Calculated properties

the reaction CH3C(C)C(C)(CH3)O* → CH3C(C)C(CH3)O* + C* on Ru(0001) / harmonic transition-state theory on optB88-vdW//rev-vdW-DF2 (remark: the same calculation in rev-vdW-DF2 missed its lab check on barriers) / log10 of the forward rate constant in s⁻¹ at 200 °C 6.1 / log10 of the forward rate constant in s⁻¹ at 300 °C 7.4 / log10 of the forward rate constant in s⁻¹ at 400 °C 8.4 / log10 of the reverse reaction rate per site in s⁻¹ at unit coverages and 300 °C 0.8
MgO in Fm-3m, interstitial As / G0W0@r2SCAN + r2SCAN relaxation energies (remark: a lower state may be missing; the host's gap may be too narrow; not converged with the cell's size; not checked against measurements) / E(+/-) - E_VBM 4.68 eV
amorphous InGaZnO_x (In/Ga/Zn molar ratio 4/2/3), O atom (bonded to 1 In and 2 Ga; to 2 In and 1 Ga without the defect; 3.26 Å from the defect) at an O vacancy holding one H (charge +1; as H on metal; the missing O was bonded to 2 In and 1 Ga; nearest metals Ga at 1.6 Å, In at 2.1 Å, In at 2.9 Å, In at 3.1 Å and Ga at 3.2 Å) / r2SCAN meta-GGA (remark: such values missed their lab check; a learned potential made the glass) / ¹⁷O quadrupolar coupling constant C_Q 4.72 MHz / EFG asymmetry parameter η 0.13
gaseous ZrC8H24N4, the monomer of Zr2(NMe2)8, from the crystal with space group C2/c, 2 formula units per primitive cell, hypothetical packing copied from the Hf analogue / rev-vdW-DF2 / total dipole moment 0.00 D